Calculated properties

At the r2SCAN+D3(BJ) level, cubic ZnNaCs2F6 (Fm-3m) shows a volume of 16.0 Å³ per atom.

At the PBEsol level, rhombohedral Au6TeO6 (R-3) (remark: without LO-TO splitting) shows a highest optical phonon frequency at Γ of 532 1/cm.

At the PET-OMat-S (machine-learned potential) level, tetragonal PtTiSc2N (P4/mmm) shows a volume of 15.7 Å³ per atom.

According to r2SCAN+rVV10, monoclinic Ru2Mo (C2/c) has a volume of 14.1 Å³ per atom.